Simulation summary

We ran r2SCAN molecular dynamics on the recoil ejection of H from the surface of Si(100)-(2×1), with one NH2 and one H on each dimer, and every NH2 on the same side of the row (kick along the outward normal to the H atom, which has 1 H-N bond to the surface and is outermost, 1.18 nm² cell at 0 K, one trajectory after a recoil of 5.447 eV) and found that its rise of the H (at 1.76 fs) is 0.53 Å, its rise of the H (at 4.1 fs) is 1.03 Å, its rise of the H (at 8.45 fs) is 1.50 Å, its rise of the H (at 14.72 fs) is 2.00 Å and its rise of the H (at 21.06 fs) is 2.50 Å.

We ran r2SCAN molecular dynamics on the recoil ejection of H from the surface of amorphous SiO2 with 2.1 OSiMe3 and 2.1 OH per nm² (kick along the outward normal to the H atom, which has 1 H-C bond to the surface and is outermost, 1.45 nm² cell at 0 K, one trajectory after a recoil of 4.964 eV) (remark: a learned potential made the glass) and found that its rise of the H (at 1.86 fs) is 0.53 Å, its rise of the H (at 4.44 fs) is 1.04 Å, its rise of the H (at 8.74 fs) is 1.51 Å, its rise of the H (at 20 fs) is 2.02 Å and its rise of the H (at 42.08 fs) is 2.53 Å.

When the recoil ejection of H from the surface of initially bare W(110), then modified (added H: 28.3 per nm²) (kick along the outward normal to the H atom, which has 1 H-W bond to the surface and is outermost, 0.85 nm² cell at 0 K, one trajectory after a recoil of 2.563 eV) is calculated with r2SCAN molecular dynamics, the rise of the H (at 2.6 fs) is 0.53 Å, the rise of the H (at 6.39 fs) is 1.05 Å, the rise of the H (at 12.83 fs) is 1.56 Å, the rise of the H (at 22.17 fs) is 2.09 Å and the rise of the H (at 31.54 fs) is 2.53 Å.

We ran r2SCAN molecular dynamics on the recoil ejection of H from the surface of β-Si3N4(0001) with 6.0 Si-H and 6.0 NH per nm² (kick along the outward normal to the H atom, which has 1 H-Si bond to the surface and is outermost, 1.50 nm² cell at 0 K, one trajectory after a recoil of 4.375 eV) and found that its rise of the H (at 1.94 fs) is 0.53 Å, its rise of the H (at 4.3 fs) is 1.06 Å, its rise of the H (at 7.55 fs) is 1.57 Å, its rise of the H (at 11.97 fs) is 2.06 Å and its rise of the H (at 17.65 fs) is 2.53 Å.